DFT results

formula & space group & system & functional & result & expt. \\
\hline
KCuCl3 & P21/c & - & PBE & density ρ 2.42 g/cm3; energy above the lowest-energy combination of other phases -11 meV per atom; cohesion energy 2.88 eV per atom & density 2.86 g/cm³ (monoclinic) \\
Ni$_{11}$Y$_3$B$_4$ & P6/mmm & - & r2SCAN & density ρ 7.50 g/cm3; energy above the lowest-energy combination of other phases 21 meV per atom; cohesion energy 5.37 eV per atom; density of states at the Fermi energy 0.54 per eV per atom & - \\
RhSb & P6$_3$/mmc & - & PBE & density ρ 9.52 g/cm3; cohesion energy 4.66 eV per atom; density of states at the Fermi energy 0.50 per eV per atom & RhSb (MnP type, Pnma): density 10.27 g/cm³ (bracketed value, consistent with X-ray cell) \\
Cu$_2$SnS$_3$ (dicopper tin trisulfide) & Imm2 & - & r²SCAN+rVV10 & density ρ 4.80 g/cm3; energy above the lowest-energy combination of other phases 21 meV per atom; cohesion energy 3.92 eV per atom & Cu2SnS3 (cubic, F-43m): density 4.69 g/cm³ (X-ray density) \\
NaYO$_2$ (sodium yttrium oxide) & C2/c & - & r2SCAN & density ρ 4.40 g/cm3; energy above the lowest-energy combination of other phases -124 meV per atom; cohesion energy 5.77 eV per atom & - \\
Fe$_9$Zr$_2$Si$_8$ & P6/mmm & - & r2SCAN & density ρ 6.18 g/cm3; energy above the lowest-energy combination of other phases 6 meV per atom; cohesion energy 5.19 eV per atom; density of states at the Fermi energy 0.51 per eV per atom & - \\
FeCa$_2$N$_2$ & Ibam & - & r2SCAN & density ρ 3.89 g/cm3; energy above the lowest-energy combination of other phases 279 meV per atom; cohesion energy 4.30 eV per atom & - \\
ScNbO$_4$ (scandium niobate) & P$\bar{1}$ & - & r2SCAN & density ρ 5.08 g/cm3; cohesion energy 6.99 eV per atom & - \\
NO2 & Im-3 & - & r²SCAN+D4 & density ρ 1.44 g/cm3; energy above the lowest-energy combination of other phases 34 meV per atom & NO2 (solid, Im-3): density 1.979 g/cm³ (78 K) \\
ReK$_2$N$_3$ & Cmcm & - & r²SCAN+rVV10 & density ρ 5.17 g/cm3; energy above the lowest-energy combination of other phases 122 meV per atom; cohesion energy 4.42 eV per atom & - \\
MgLi$_2$F$_4$ & Imma & - & r²SCAN+U & density ρ 2.71 g/cm3 & - \\
BeIr$_2$ThSi & P4/nmm & - & r2SCAN & density ρ 13.20 g/cm3; cohesion energy 6.68 eV per atom; density of states at the Fermi energy 0.69 per eV per atom & - \\
AgPd2Br5 & Fdd2 & no spin & r²SCAN+rVV10 & density ρ 5.59 g/cm3; cohesion energy 2.76 eV per atom & - \\
Rb3BO3 & P-1 & - & PBE & density ρ 3.40 g/cm3; energy above the lowest-energy combination of other phases 8 meV per atom; cohesion energy 4.40 eV per atom & - \\
RhCuTeSe$_3$ & Pc & - & r2SCAN & density ρ 7.32 g/cm3; energy above the lowest-energy combination of other phases 16 meV per atom; cohesion energy 3.51 eV per atom; density of states at the Fermi energy 0.28 per eV per atom & - \\
IrLaSi & P2$_1$3 & - & r2SCAN & density ρ 9.05 g/cm3; energy above the lowest-energy combination of other phases -73 meV per atom; cohesion energy 6.34 eV per atom; density of states at the Fermi energy 0.31 per eV per atom & - \\